Computed values

1. Fe3NiSi4 in R3: r²SCAN net moment 0.27 μB/atom
2. Sr2GaOsO6 in Cmmm: r²SCAN net moment 0.00 μB/atom
3. Mg2TaPt3 in P4/mmm: r²SCAN net moment 0.00 μB/atom
4. Li5Mo6O12 in P-1: r²SCAN+U net moment 0.00 μB/atom